DFT results

With SOGGA, we obtain for Mo4Mn5CrFe2 (space group #12) an energy of formation of -0.08 eV/atom.